Computed values

r2SCAN meta-GGA gives double perovskite Ca2ScOsO6 a shear modulus μ of 90 GPa and an E of 230 GPa.
r2SCAN meta-GGA predicts that Sr5CoP4 [Cmc2_1, orthorhombic] has a largest local moment of 1.97 μ_B, a magnetic polarization J of 0.00 T, a magnitude of the spin polarization at the Fermi level of 0.00 % and an E(lowest non-FM order) − E(FM) of -21 meV per magnetic atom.
r2SCAN meta-GGA gives In2N [I-42d, tetragonal] a volume of 19 A^3/atom.
r2SCAN meta-GGA gives GaPO4 [P-43m] a formation energy per atom of -2.1 eV atom⁻¹. Experimentally, GaPO4 (trigonal, P3121) has a formation enthalpy of -1413 kJ/mol, or -2.441 eV/atom.
r2SCAN meta-GGA gives the Mn4Ir3Al(102) surface [P4/mmm, tetragonal] an E_vac − E_F of 4.1 eV.
HSE06 hybrid DFT gives TaMoO4 [Cmmm, orthorhombic] a calculated VBM–CBM gap of 1.1 eV.
r2SCAN meta-GGA gives CrCoAl2 [P4/mmm] (remark: the magnetic order is undecided) a total magnetic moment per atom of 0.0 μ_B/atom.
r2SCAN+rVV10 gives Sr2SnC3 [P-1, triclinic] (remark: the magnetic order is undecided) a total magnetic moment per atom of 0.0 μ_B/atom.
r2SCAN+rVV10 gives Rb3SbTe4 [R3c] (no spin) a volume of 42 A^3/atom.
r2SCAN+U gives YMnInO5 [Pnma] a calculated VBM–CBM gap of 1.1 eV.
r2SCAN meta-GGA gives Zn3MnVN4 [P-4, tetragonal] a volume of 12 A^3/atom.
r2SCAN+U predicts that V3O4 [C2/c, monoclinic] has a volume of 11 A^3/atom.